crystal	symmetry	system	functional	average volume per atom [Å3/atom]
WCrO6	I4/mmm	at 7.5 GPa	PET-OMAD-S (machine-learned potential)	12.2